Computed values

compound  theory  remark  result
gas-phase reaction Si(NHMe)(OMe)3 → SiH(OMe)3 + HN=CH2  ωB97M(2)//PBE0-D3(BJ)  not checked against measurements  one-step enthalpy of the transition state relative to the reactants at 298 K 331.0 kJ mol⁻¹
gas-phase reaction AlMe2(OiPr) → AlMe2(OH) + propene  r²SCAN-D4//PBE0-D3(BJ)  not checked against measurements  one-step enthalpy of the transition state relative to the reactants at 298 K 242.8 kJ mol⁻¹
gas-phase reaction GaMe2(NEtMe) → GaHMe2 + MeN=CHMe  r²SCAN-D4//PBE0-D3(BJ)  not checked against measurements  one-step enthalpy of the transition state relative to the reactants at 298 K 133.0 kJ mol⁻¹
gas-phase reaction Si(NEt2)4 + NH3 → Si(NH2)(NEt2)3 + HNEt2  ωB97M-V//PBE0-D3(BJ)  not checked against measurements; the barrier from the reactants' complex may be much higher  apparent enthalpy barrier of the single step at 298 K, relative to infinitely separated reactants 182.4 kJ mol⁻¹; single-step activation free energy from separated reactants at 298 K and 1 bar 232 kJ mol⁻¹; single-step activation free energy from separated reactants at 500 K and 1 bar 265 kJ mol⁻¹; single-step activation free energy from separated reactants at 700 K and 1 bar 297 kJ mol⁻¹
gas-phase reaction SnH3(NHMe) → SnH2 + MeNH2  ωB97M-V//PBE0-D3(BJ)  not checked against measurements  one-step enthalpy of the transition state relative to the reactants at 298 K 198.1 kJ mol⁻¹; single-step Gibbs free energy barrier at 298 K and 1 bar 199 kJ mol⁻¹; single-step Gibbs free energy barrier at 500 K and 1 bar 199 kJ mol⁻¹; single-step Gibbs free energy barrier at 700 K and 1 bar 200 kJ mol⁻¹
the gas-phase abstraction ScCl3 + CH3 → ScCl2 + CH3Cl  PW6B95-D3(BJ)//ωB97X-D3(BJ)  the same calculation in ωB97M-V missed its lab check on activation energies; the saddle lies below the separated products  ΔH‡(298 K) relative to separated reactants on the doublet surface 75.9 kJ mol⁻¹
gas-phase reaction Ga(tBu)3 + HF → Ga(tBu)2F + isobutane  PBE0-D3(BJ)  not checked against measurements; the barrier from the reactants' complex may be much higher  apparent enthalpy barrier of the single step at 298 K, relative to infinitely separated reactants 4.5 kJ mol⁻¹; single-step activation entropy from isolated reactants at T = 298 K, p = 1 bar -143 J/(mol K)
the gas-phase addition MoO2I2 + SiH4 → MoH(O)(SiH3O)I2  CCSD(T)//ωB97X-D3(BJ)  not checked against measurements; its basis overbinds saddles with such heavy atoms, so the barrier is probably too low  singlet TS enthalpy relative to isolated reactants (T = 298 K) 86.6 kJ mol⁻¹
gas-phase reaction Ag(OMe) → AgH + HCHO  ωB97M(2)//PBE0-D3(BJ)  not checked against measurements  one-step enthalpy of the transition state relative to the reactants at 298 K 113.9 kJ mol⁻¹
gas-phase reaction Zr(CH3)2Cp2 → Zr(CH2)Cp2 + CH4  optB88-vdW//PBE0-D3(BJ)  the same calculation in ωB97M-V missed its lab check on main-group barriers  Eyring activation enthalpy at 298 K (single step) 143.2 kJ mol⁻¹
gas-phase formation of Al(SiH3)(CH3)2 and SiH4 from AlH(CH3)2 and Si2H6 by silylation  CCSD(T)//ωB97X-D3(BJ)  not checked against measurements  singlet TS enthalpy relative to isolated reactants (T = 298 K) 70.7 kJ mol⁻¹
abstraction Zn(C2H5)2(g) + OH(g) → Zn(C2H4)(C2H5)(g) + H2O(g)  PBE0-D3(BJ)//ωB97X-D3(BJ)  the same calculation in ωB97M-V missed its lab check on activation energies  ΔH‡(298 K) relative to separated reactants on the doublet surface -102.6 kJ mol⁻¹